Calculations on tetragonal CoPt$_2$Cu (space group P4/mmm, No. 123) with SevenNet-0 (machine-learned potential) yield a bulk modulus B$_0$ of 176 GPa. With DFT-r2SCAN, we obtain for hexagonal Y$_2$GeC (space group P6$_3$/mmc, No. 194) a volume of 20.9 Å³ per atom. Calculations on trigonal HgCd$_7$S$_6$Se$_2$ (space group P3m1, No. 156) with Stillinger-Weber (force field) yield an elastic stiffness constant C$_{44}$ of 33.46 GPa, a polycrystalline Poisson's ratio ν (Hill average) of 0.248, a longitudinal wave speed c$_L$ in a polycrystal of 4.465 km/s, an aggregate shear-wave velocity V$_S$ of 2.585 km/s and a Debye temperature from elastic constants of 289.9 K. With DFT-r2SCAN, we obtain for tetragonal Mn$_2$Rh$_5$Cu (space group I4/mmm, No. 139) (at 16 gigapascals) (remark: not the ground state) a DOS within ~0.4 eV of E$_F$ of 1.029 states/eV per atom and a largest atomic spin magnetic moment of 3.455 Bohr magnetons. Calculations on Cu2HgTiSe2Te2 (space group C2) with DFT-HSE06 (remark: doubtful: it includes the strain energy of another functional's geometry) yield a heat of formation of -0.49 eV/atom. With DFT-PBEsol, we obtain for tetragonal LiAgAlInS$_4$ (space group I-4, No. 82) (strained +1.5% in shear between [001] and [100]) a calculated E$_{gap}$ of 1.82 eV. With DFT-PBEsol, we obtain for Ba2GaTaO6 (space group Fm-3m) a Voigt–Reuss–Hill shear modulus of 90.53 GPa, an isotropic Young's modulus in the Voigt–Reuss–Hill (VRH) scheme of 230.5 GPa, an elastic stiffness constant C$_{11}$ of 256.9 GPa, an elastic stiffness constant C$_{12}$ of 125.5 GPa and an elastic stiffness constant C$_{44}$ of 112.2 GPa. With DFT-r2SCAN, we obtain for tetragonal Y$_2$RuZnC (space group P4/mmm, No. 123) (under biaxial strain of -2% in the (100) plane) a calculated E$_{gap}$ of 0.00 eV. With PBEsol+DMFT, we obtain for CoNi4Ag3 (space group P4mm) (+1.5% biaxial strain in the (100) plane) a maximum PM-phase persistent d-shell moment of 1.580 Bohr magnetons and a largest instantaneous d-shell magnetic moment of 1.838 Bohr magnetons. With DFT-HSE06, we obtain for monoclinic ZnInSnN$_3$ (space group Cc, No. 9) an average distance from the Sn site to its 4 nearest neighbors of 2.062 angstrom. With PET-OMat-S (machine-learned potential), we obtain for trigonal PdCuIn$_2$Bi$_4$ (space group P3m1, No. 156) a Voigt–Reuss–Hill shear modulus of 8.78 GPa, an isotropic Young's modulus in the Voigt–Reuss–Hill (VRH) scheme of 24.90 GPa, an elastic stiffness constant C$_{11}$ of 66.35 GPa, an elastic stiffness constant C$_{12}$ of 46.44 GPa, an elastic stiffness constant C$_{13}$ of 41.04 GPa and an elastic stiffness constant C$_{33}$ of 62.25 GPa. Calculations on trigonal Mg$_2$Ga$_2$S$_5$ (space group P-3m1, No. 164) (under biaxial strain of +2% in the (0001) plane) with HSE06+D3 yield a calculated E$_{gap}$ of 2.21 eV. Calculations on trigonal Pt$_2$Al$_3$ (space group P-3m1, No. 164) with DFT (LDA) yield a calculated E$_{gap}$ of 0.00 eV. With vdW-DF-cx, we obtain for rhombohedral Ge$_7$Si$_4$C$_3$ (space group R3m, No. 160) (under biaxial strain of +2.4% in the (0001) plane) a calculated E$_{gap}$ of 0.00 eV. Calculations on Ti2Co3Ge (space group P63/mmc) with DFT-PBEsol yield a lowest optical-branch frequency at the BZ center (negative for an imaginary mode) of 57.35 1/cm. Calculations on trigonal VZrPtS$_6$ (space group P3m1, No. 156) with sX-LDA yield a largest atomic spin magnetic moment of 1.655 Bohr magnetons. Calculations on tetragonal Mn$_7$CuO$_8$ (space group P4/mmm, No. 123) with DFT-PBEsol (remark: not the ground state) yield a heat of formation of -1.12 eV/atom. With PBEsol+DMFT, we obtain for BaFeGeO6 (space group P312) (on the lattice of BaRuGeO6) a maximum PM-phase persistent d-shell moment of 2.270 Bohr magnetons and a largest instantaneous d-shell magnetic moment of 2.736 Bohr magnetons. Calculations on rhombohedral Fe$_2$Sb$_3$ (space group R-3c, No. 167) with HSE12 yield a total magnetic moment per atom of 1.08 μB per atom. Calculations on monoclinic ordered MoS$_{0.5}$Se$_{1.5}$ (space group P2$_1$/m, No. 11) with r²SCAN+D3(BJ) yield a volume of 19.9 Å³ per atom. Calculations on cubic Co$_4$CuSe$_8$ (space group F-43m, No. 216) (under biaxial strain of +1% in the (111) plane) with GAM yield a volume of 20.5 Å³ per atom. With DFT-PBEsol, we obtain for tetragonal PrScSb (space group I4/mmm, No. 139) an electron spin polarization in an energy window around E$_F$ of 79.09 % and a largest atomic spin magnetic moment of 2.480 Bohr magnetons. With LAK, we obtain for hexagonal HfMoN$_2$ (space group P-6m2, No. 187) a DOS within ~0.2 eV of E$_F$ of 0.354 states/eV per atom. Calculations on CoPtAg2Al4 (space group P4mm) with DFT-PBEsol yield a bulk modulus B$_0$ of 138 GPa. Calculations on Ga3AlN3P (space group R3m) (-0.5% biaxial strain in the (0001) plane) with GW (G₀W₀@HSE06) yield a calculated E$_{gap}$ of 1.28 eV. Calculations on tetragonal PuNTe (space group P4/nmm, No. 129) (under biaxial strain of +3% in the (001) plane) with DFT-PBEsol yield an a-axis lattice constant of 3.973 angstrom, a cell length c of 7.128 angstrom, a calculated density of 11.38 g/cm3, a mean nearest-neighbour distance of 2.574 angstrom, a shortest N–neighbor distance in the first coordination shell of 2.249 angstrom and a longest N–X distance (X = first-shell neighbor) of 2.249 angstrom. Calculations on tetragonal Sc$_2$CrNi$_9$ (space group P4/mmm, No. 123) (lattice parameters set to Sc$_2$CrPt$_9$ values) with vdW-DF2 yield a total magnetic moment per atom of 0.13 μB per atom. With optB88-vdW, we obtain for monoclinic Sc$_4$BiTeSeS (space group P2/m, No. 10) a DOS within ~0.2 eV of E$_F$ of 0.539 states/eV per atom. With r²SCAN+D4, we obtain for triclinic C$_7$H$_6$N$_4$S (space group P-1, No. 2) (at 0.5 gigapascals) a calculated minimum direct band gap of 2.182 eV. With DFT-r2SCAN, we obtain for orthorhombic silver dicyanamide (space group Pnma, No. 62) (at 4 gigapascals) a calculated E$_{gap}$ of 3.45 eV. Calculations on Ta3Si5Ge (space group C2) with DFT-r2SCAN yield a calculated E$_{gap}$ of 0.00 eV. Calculations on VSn2Pt2S10 (space group P-3m1) with PBE0 yield a largest atomic spin magnetic moment of 1.276 Bohr magnetons.